When a surface Cl atom (bonded to Ge, and to Zn of the adsorbate; 0.1 Å above the adsorbate-free surface's top heavy atom) beside reacted ZnEt2 (split into C2H5ClZn (with Cl from the slab, on Cl) and C2H5 (on Ge)) on chlorine-passivated Si<sub>0.5</sub>Ge<sub>0.5</sub>(100)-2×1 surface (one Cl on each dimer atom) (θ = 0.82 nm⁻²) is calculated with HSE06 ΔSCF on r²SCAN+rVV10 geometries (remark: its lab check passed, but had no case like this; one random arrangement of the alloy; other products may be lower), the Cl 2p3/2 BE (vs. E<sub>vac</sub> of the adsorbate-free surface, one-point calibration to experiment) is 204.71 eV.
We ran r²SCAN ΔSCF on r²SCAN+rVV10 geometries on a Cl atom (bonded to S; one of 2 alike) of intact adsorbed SOCl2 on Ru(0001), with a quarter layer of O in hcp hollows (2×2) (coverage 0.99 per nm²) (remark: at best metastable, as a reacted form is lower) and found that its Cl 2p3/2 core-level binding energy relative to E<sub>F</sub> (calibrated against one experimental peak) is 198.25 eV.
We ran PBEsol ΔSCF on r²SCAN+rVV10 geometries on a Cl atom (in Cl3Hf; bonded to Hf; Cl-Hf 2.30 Å; one of 2 alike) of the adsorbed product of the step HfCl4 → HfCl3* + Cl* on clean (0001) surface of α-quartz SiO<sub>2</sub>, reconstructed into siloxane bridges (θ = 0.70 nm⁻²) (remark: its lab check passed, but had no case like this; the product may have lower forms) and found that its Cl 2p3/2 BE (vs. E<sub>vac</sub> of the adsorbate-free surface, one-point calibration to experiment) is 204.58 eV.
We ran RPBE ΔSCF on r²SCAN+rVV10 geometries on a Cl atom (bonded to Ir of the surface) of reacted NbCl5 (split into Cl4Nb (on Ir and O) and Cl (on Ir)) on Ir(111), with a quarter layer of O in fcc hollows (2×2) (coverage 0.98 per nm²) (remark: its lab check passed, but had no case like this; other products may be lower) and found that its Cl 2p3/2 core-level binding energy relative to E<sub>F</sub> (calibrated against one experimental peak) is 196.90 eV.
We ran PBEsol ΔSCF on r²SCAN+rVV10 geometries on a Cl atom (in Cl5Si2; bonded to Si; one of 4 alike) of reacted Si2Cl6 (split into Cl5FSi2 (with F from the slab, on Hf) and Cl (on Hf)) on amorphous HfO<sub>2</sub> with 6.7 F atoms/nm² (θ = 0.84 nm⁻²) (remark: its lab check passed, but had no case like this; one small patch, and a learned potential made the glass; the surface is metastable, as it has a lower form; other products may be lower) and found that its Cl 2p3/2 BE (vs. E<sub>vac</sub> of the adsorbate-free surface, one-point calibration to experiment) is 206.08 eV.